First-principles data

Crystal, Space group, System, Method, Remark, Result
the reaction H2O* + O* → 2 OH* on Si-terminated tetragonal MoSi2(112) precovered with 14.5 O per nm², -, 1.24 nm² cell, harmonic transition-state theory on optB88-vdW//rev-vdW-DF2, the same calculation in rev-vdW-DF2 missed its lab check on clean surfaces' barriers; the surface itself rearranges; the layer has a lower arrangement that the search missed; the layer rearranges into a lower form than its reference; may include a further rebuilding of the surface, "log10 of the forward rate coefficient in s⁻¹ per surface site at 200 °C, for unit coverages of the reactants 12.0; log10 of the forward rate coefficient in s⁻¹ per surface site at 300 °C, for unit coverages of the reactants 12.2; log10 of the forward rate coefficient in s⁻¹ per surface site at 400 °C, for unit coverages of the reactants 12.4"
hafnium nitride HfN, Fm3̄m, "Mn diffusion via vacancies, N-substitutional, in a pair with V_N, rich limits at Δμ_i = 0 or zero vacancy formation energy, whichever is reached first, without other compounds", r2SCAN, this method missed its lab check; diffusion in real samples may be far faster, activation energy for diffusion including vacancy formation in the hafnium-rich limit 2.37 eV; activation energy for diffusion including vacancy formation in the nitrogen-rich limit 3.26 eV
non-crystalline InGaZnO₄, -, "Ga atom (bonded to 4 O; 3.77 Å from the defect) at an O vacancy (charge +2; the missing O was bonded to 3 In and 1 Zn; nearest metals In at 2.2 Å, In at 2.4 Å, Zn at 2.5 Å, In at 2.5 Å and Zn at 3.1 Å)", r2SCAN, "not checked against measurements; a learned potential made the glass; without the cell's charged background, about 0.2 eV higher per unit of positive charge; with the core hole its sign may differ", initial-state ΔBE(Ga 1s) vs. the Ga mean in the defect-free film 0.44 eV; initial-state Ga 1s core-level binding energy shift relative to the same atom in the defect-free structure 0.35 eV
the gas-phase oxidative addition RhCp + H2O → RhHCp(OH), -, -, ωB97M-V//ωB97X-D3(BJ), -, quantum tunnelling correction factor at 100 °C from the Eckart model for the singlet pathway's highest transition state 2.8; quantum tunnelling correction factor at 200 °C from the Eckart model for the singlet pathway's highest transition state 1.8; quantum tunnelling correction factor at 300 °C from the Eckart model for the singlet pathway's highest transition state 1.5; quantum tunnelling correction factor at 400 °C from the Eckart model for the singlet pathway's highest transition state 1.3
the aqueous cleavage of the Si-H bond of Si(GeH3)3-H (a cluster model of SiGe) by HF, -, "3 further explicit waters, etchant at 1 mol/L, associative path", ωB97M-V/C-PCM//B3LYP-D4, this method missed its lab check; the change with temperature is unreliable, log10 of the reaction rate per bond in 1/s from the Eyring equation at 80 °C with 1 M etchant -3.9
zinc-blende InAs, F4̄3m, "Li interstitial, optimal growth conditions for doping, Li at -0.92 eV on a chemical-potential scale where the pure element is 0", r2SCAN+rVV10 with HSE06 band edges + a hydrogenic model with r2SCAN's band mass, a lower state may be missing; not checked against measurements, formation energy in the 0 charge state with the Fermi level at the valence band maximum -0.08 eV
vacuum-separated HfO₂ (100) slab containing 6 cation planes and constructed from the non-centrosymmetric orthorhombic structure (space group Pca2_1), -, "polar c axis, 1×2 surface cell (51 Å²), unpassivated, 2 La_Hf + 1 V_O per cell, La in the subsurface (second) cation layer", one-shot HSE06 on r2SCAN+rVV10 orbitals and geometries, the same calculation in r2SCAN+rVV10 missed its lab check; includes a move of the O vacancy to the surface; the doped film is only metastable with the dopants in the middle, energy change on moving La from the middle of the film to the given site (negative if favorable) -0.403 eV per La
(0001) surface of β-Si₃N₄ bearing 6.0 NH₂ and 6.0 NH per square nanometer, -, "band of the umbrella of CH3 bonded to N (6 modes per cell) at the reacting site after the step N-H* + Hf(NMe2)4 → N-Hf(NMe2)3* + HNMe2, cell area 1.5 nm²", r2SCAN+rVV10, such values missed their lab check in r2SCAN+rVV10; the product may have lower forms, minimum harmonic wavenumber among the band's modes 1413 cm⁻¹; harmonic vibrational frequency of the band's highest mode 1446 cm⁻¹
amorphous oxide with a metal composition of In:Ga:Zn = 10:1:1, -, "O atom (bonded to 4 In; 3.84 Å from the defect) at interstitial H (charge -1; as a hydroxyl; nearest metals In at 2.6 Å, In at 2.6 Å, In at 2.8 Å, In at 2.9 Å and In at 3.0 Å)", HSE06 on r2SCAN geometries, "such values missed their lab check; a learned potential made the glass; it may ionize in a larger cell; metals trap two of the electrons, and in HSE06 such forms are almost never as stable as charge +1; includes a lasting rearrangement of the glass", ¹⁷O quadrupole coupling constant (C_Q) 3.34 MHz
"mixed OH- and H-terminated Si(100)-(2×1), one of each on every dimer, OH all on one side of the dimer row", -, "reaction O-H* + O-Si(SiCl3)Cl2* → (O)2Si(SiCl3)Cl* + HCl (later ligand exchange; following O-H* + Si2Cl6 → O-Si(SiCl3)Cl2* + HCl; the grafted Si is bonded to one O of the surface; SiCl3 = trichlorosilyl), 1.18 nm² surface cell", r2SCAN+rVV10, may be largely strain, "d(Si-O) of the new bond, product 1.63 Å"
N vacancy in a stack of orthorhombic Hf0.5Zr0.5O2 between TiN(111) electrodes, -, "6-fold Ti-coordinated site in the electrode, 1.2 Å from interface 1, 6.3×10¹³ cm⁻²", r2SCAN, one site in one model; the oxide holds a little charge at the Fermi level; only its sign was checked against measurements, electron barrier shift (positive for an increase in effective work function) 0.00 eV
RuAl intermetallic, Pm3̄m, "unsupported (110) film with a thickness of 1.05 nm, made, 5 layers of atoms, upper face decorated with ordered fluorine adatoms at an areal density of 7.9 nm⁻²", RPBE on rescaled r2SCAN geometries, not checked against measurements, "adsorption energy per F atom relative to ½ F₂ (negative = bound, no ZPE) -3.26 eV"